At the PBEsol level, orthorhombic TaMo$_{2}$N$_{3}$ (Amm2) shows a density of states within about 0.2 eV of the Fermi energy of 0.491 states/eV per atom, a G$_{Hill}$ of 200.4 GPa, a modulus of elasticity (Hill average) of 509.0 GPa, a direction-averaged Drude plasma frequency of 5.312 eV, a ⟨ρλ⟩ (orientational average) of 8.695 10⁻¹⁶ Ω m² and a Poisson's ratio from the Hill-averaged bulk and shear moduli of 0.270.
At the r2SCAN level, HfAgZn (P-6m2) shows a density of states within about 0.2 eV of the Fermi energy of 0.534 states/eV per atom, a mean carrier speed at the Fermi energy of 5.093 10⁵ m/s, a direction-averaged Drude plasma frequency of 5.135 eV, an ω$_{p}$ (basal plane) of 3.580 eV, a ħω_p,c of 7.313 eV and a ⟨ρλ⟩ (orientational average) of 11.26 10⁻¹⁶ Ω m².